Task: estimate the PBE+D3(BJ) result for Ti3F6Br5Cl (C2) (remark: doubtful: the cell and its end members may not have kept one structure).
Answer: mixing energy relative to TiF2Cl2 and TiF2Br2 in the Cmmm structure 0.315 meV/atom